Task: estimate the r²SCAN result for Pd diffusion by exchange with a vacancy in ScAl [Pm-3m, #221] (replacing scandium, with a scandium-site vacancy as its partner).
Answer: Bader charge of Pd (at the transition state) -2.06 e, magnetic moment of Pd (at the transition state) 0 μB, relaxation volume (at the transition state) -9.7 Å³, shortest Pd-Sc distance (at the transition state) 2.60 Å and shortest Pd-Al distance (at the transition state) 2.74 Å